Calculated properties

PBE run on lead zirconium titanium oxide (Pb3ZrTi2O9) in P4mm, neutral O vacancy (V_O) (site 6 of 6), calculated in a cell of 30 atoms finished: calculated widest gap near the Fermi level = 1.206 eV, calculated gap between filled and empty levels = 0.032 eV
PBEsol run on Co-Ni-Cu compound Co4NiCu in Cm finished: net magnetic moment = 1.2 μB/atom
PBE0@PBE run on beta-germanium nitride in P6_3/m finished: calculated band gap = 3.9 eV
PBEsol+D3(BJ) run on Ga4Al3As6Sb in I-4m2 finished: formation energy = -0.3 eV/atom
MACE-MPA-0 (machine-learned potential) run on cobalt ruthenium nickel silicide (Co2RuNi2Si10) in Imm2 finished: elastic Debye temperature = 426.1 K
revPBE+D3(BJ) run on GeSi2N4 in Pm, Se-for-N substitution (Se_N) (site 6 of 8), 1 of 16 replaced finished: net spin moment of the cell = 1 μB, largest spin moment on one atom = 0.079 μB
revPBE run on Mn-Co-Pt-Ni compound Mn3CoPt2Ni2 in C2/m finished: density of states within about 0.4 eV of the Fermi level = 1.012 states/eV per atom, spin polarisation near the Fermi level = -5.84 %, largest spin moment on one atom = 3.253 μB
PBE run on SiO2 (silica) in P6_222 finished: mean electron effective mass = 0.51 m_e; vs expt.: SiO2 (amorphous): electron mass = 0.5 m_e (film, tunnelling effective mass, thermally grown thin oxide, Fowler-Nordheim tunnelling)